{"compound": "Al2Se3", "space_group": "Cc", "method": "r²SCAN", "m_e* [m0]": 0.22}
{"compound": "ordered CaMg₀.₅Zn₁.₅O₃", "space_group": "R3, #146", "method": "PBE", "m_e* [m0]": 0.26}
{"compound": "Sr₂Bi₂O₅", "space_group": "P2₁/c, #14", "system": "on the lattice of Ba2Bi2O5", "method": "PBE", "m_e* [m0]": 1.05}
{"compound": "ZrSiC₂", "space_group": "P6₃mc, #186", "system": "+0.75% biaxial strain in the (0001) plane", "method": "LDA", "m_e* [m0]": 0.49}
{"compound": "Cd₃Hg₃S₅Se", "space_group": "P3m1, #156", "method": "r²SCAN", "m_e* [m0]": 0.06}
{"compound": "HfSiC₂", "space_group": "R3m, #160", "system": "+0.5% uniaxial strain along [1-100]", "method": "PBEsol", "remark": "doubtful", "m_e* [m0]": 0.46}
{"compound": "ordered Ga₀.₅Al₀.₅P₀.₃₇₅As₀.₆₂₅", "space_group": "Pm, #6", "method": "PBEsol", "m_e* [m0]": 0.15}
{"compound": "ordered Mg₀.₅Zn₀.₅SiO₃", "space_group": "C2/c, #15", "system": "+2.25% shear strain between [100] and [010]", "method": "PBE", "m_e* [m0]": 0.47}
{"compound": "BaPbZr₂O₆", "space_group": "Pmm2, #25", "system": "+0.8% uniaxial strain along [001]", "method": "PBE", "m_e* [m0]": 0.68}
{"compound": "ordered In₀.₂₅Ga₀.₅Al₀.₂₅As", "space_group": "R3m, #160", "system": "-3% uniaxial strain along [0001]", "method": "PBE", "remark": "doubtful: the gap is so narrow that the bands may be inverted", "m_e* [m0]": 0.03}
{"compound": "hexagonal diamond Si", "space_group": "P63/mmc", "system": "+3% biaxial strain in the (0001) plane", "experimental value": "unstrained Si (phase not stated): electron mass = 0.19 m_e (lowest value of the anisotropic mass)", "method": "optB86b-vdW", "m_e* [m0]": 0.29}
{"compound": "ordered MgZr₀.₅Hf₀.₅O₃", "space_group": "P4/mmm, #123", "method": "r²SCAN", "m_e* [m0]": 0.29}